Calculated properties

| crystal | space group | system | method | remark | result | experimental value |
|---|---|---|---|---|---|---|
| Hf2Sn2S5Se3 | P3m1 | - | DD-RSH-CAM | - | computed widest gap near the Fermi level 1.514 eV; computed gap between filled and empty levels 1.514 eV | - |
| Y3Co2Ni | P4/mmm | (110) surface, 4.7 Å film | DFT-r2SCAN | - | mean distance to the nearest neighbour 2.534 Å; distance between the film's outermost nuclei 2.996 Å; shortest distance between two atoms 2.513 Å | - |
| Sr2Au3Al6 | #189 | - | vdW-DF2 | doubtful: it includes the strain energy of another functional's geometry | formation energy -0.57 eV/atom | - |
| Ag3Ga2AlSe6 | #82 | Hg_{Ga} center (site 2 of 3), 1 in 4 | vdW-DF-cx | - | computed widest gap near the Fermi level 0.664 eV; computed gap between filled and empty levels 0.000 eV | - |
| Ca3LaAu4 | #229 | La_{Au}[0] center, 32-atom cell | r²SCAN+SOC | - | density of states within about 0.4 eV of the Fermi level 0.620 states/eV per atom | - |
| MgZnHfO4 | #74 | Zn_{Mg}[0] center, 28-atom cell | DFT-r2SCAN | - | computed widest gap near the Fermi level 3.355 eV; computed gap between filled and empty levels 3.355 eV | - |
| MgCd2Cl6 | - | atomically thin sheet | HSEsol | - | electron affinity 3.42 eV | - |
| B20 PtAl | #198 | Cr_{Pt} center, 1 in 32 | SevenNet-0 (machine-learned potential) | - | substitution energy 1.43 eV | - |
| MnCo5Ni4 | #47 | - | SevenNet-0 (machine-learned potential) | - | bulk modulus 122 GPa | - |
| AuAg8In3 | #156 | Ni_{Ag} center (site 7 of 8), 1 in 32 | DFT-PBEsol | doubtful | substitution energy 0.72 eV | - |
| Mn2ZrWO8 | #65 | - | optB88-vdW | not the ground state | magnetic moment 0.67 μB/atom | - |
| Ga2Al2As3Sb | #35 | - | DFT (LDA) | - | computed widest gap near the Fermi level 0.371 eV; computed gap between filled and empty levels 0.371 eV | - |
| YMn3Al4O12 | #204 | Pb_{Mn} center, 1 in 6 | PBEsol+DMFT | not the ground state | largest lasting moment of a d shell in the paramagnet 3.977 μB; largest instantaneous moment of a d shell 4.052 μB | - |
| LiCrBr4 | #10 | atomically thin sheet, 2 layers | vdW-DF-C09 | - | electron effective mass 0.99 m_e | - |
| GaAl4As2Sb3 | #119 | Zn_{Ga} center, 1 in 5 | PET-MAD-S 1.6 (machine-learned potential) | - | substitution energy 0.29 eV | - |
| Zr4Ru(100) surface | #87 | 11.7 Å film | DFT-r2SCAN | - | work function 3.58 eV | - |
| Cs2AgVS4 | #70 | W_{V} center, 1 in 4 | MACE-MPA-0 (machine-learned potential) | - | substitution energy 1.23 eV | - |
| hcp Sn | P63/mmc | (11-20) surface, 6.7 Å film | DFT-r2SCAN | - | surface energy 0.16 J/m2 | Sn (I41/amd): mean surface energy = 0.685 J/m² (at the melting point) |
| BaMgPdZn | #160 | In_{Mg} center, 1 in 8 | DFT-HSE06 | - | density of states within about 0.4 eV of the Fermi level 0.469 states/eV per atom | - |
| Mo2GaC MAX phase | - | Cu_{Ga} center, 1 in 8 | DFT-r2SCAN | - | lattice constant a 3.045 Å; lattice constant c 13.12 Å; mean distance from the doped site to its 12 nearest neighbours 2.898 Å; change in volume per atom -0.532 % | - |
| Sr2Ag4SnGe3 | #115 | - | DFT-PBEsol | - | density of states within about 0.4 eV of the Fermi level 0.408 states/eV per atom | - |
| Ti6In2N | #123 | Sn_{In} center, 1 in 8 | DFT-r2SCAN | - | lattice constant a 4.166 Å; lattice constant c 8.342 Å; mean distance from the doped site to its 12 nearest neighbours 2.932 Å; change in volume per atom -0.006 % | - |
| InGaAl3Sb5(010) surface | #8 | 8.8 Å film | HSE03 | - | ionization potential 5.06 eV | - |
| wolframite-type scandium orthoniobate(010) surface | - | 11.3 Å film | SevenNet-l3i5 (machine-learned potential) | doubtful: the cells may differ in a second way, such as a distortion that only some of them made, so their differences needn't come from the stated change | surface energy 0.74 J/m2 | - |
| PtCuAl | #164 | - | DFT-r2SCAN | - | density of states within about 0.2 eV of the Fermi level 0.293 states/eV per atom | - |
| CsRbSe | #129 | - | DFT-PBEsol | - | shear modulus (Hill average) 6.22 GPa; Young's modulus (Hill average) 16.35 GPa; elastic constant C11 22.58 GPa; elastic constant C12 11.98 GPa; elastic constant C13 9.51 GPa; elastic constant C33 24.97 GPa | - |
| In4GaAlN6 | #143 | N_{i}[0] center, 36-atom cell, from the pure elements | DFT-r2SCAN | - | formation energy 3.26 eV | - |
| La5AgSn2 | #139 | Zn_{Ag} center, 1 in 4 | DFT-HSE06 | - | density of states within about 0.4 eV of the Fermi level 0.878 states/eV per atom | - |
| hexagonal Laves phase Be2Re(10-10) surface | - | 3.8 Å film | DFT-PBEsol | - | work function 4.78 eV | - |
| HfAs | #160 | Hf_{i}[0] center, 28-atom cell | HISS | - | density of states within about 0.4 eV of the Fermi level 0.313 states/eV per atom | - |
| Co4Pt6Ni2Cu3Au | #1 | - | DFT-PBEsol | - | density 15.31 g/cm³; mean distance to the nearest neighbour 2.522 Å; lattice constant a 4.507 Å; lattice constant b 5.351 Å; lattice constant c 9.474 Å; mean distance from Cu to its 12 nearest neighbours 2.681 Å | - |
| CaHfCu4Al2 | #187 | - | HISS | - | density of states within about 0.4 eV of the Fermi level 0.312 states/eV per atom | - |